Calculated properties

| Formula | Symmetry | Method | Remark | Hill-averaged shear modulus G$_H$ [GPa] | VRH Young's modulus [GPa] | Elastic constant C$_{11}$ [GPa] | Elastic constant C$_{12}$ [GPa] | Elastic constant C$_{13}$ [GPa] | Elastic constant C$_{33}$ [GPa] |
|---|---|---|---|---|---|---|---|---|---|
| AgPtZr$_2$ | #123 | EAM (force field) | doubtful: it relaxed to a cell whose proportions differ from the given one's by over 8% | 21.93 | 62.25 | 142.5 | 120.7 | 127.5 | 127.8 |